Simulation summary

Task: estimate the r2SCAN result for Ag₅F₂NaPo₂ (I4/mmm) (remark: doubtful: the cell and its end members may not have kept one structure).
Answer: mixing enthalpy with respect to Pm3̄m Na₃PoF and Pm3̄m Ag₃PoF -17.81 meV/atom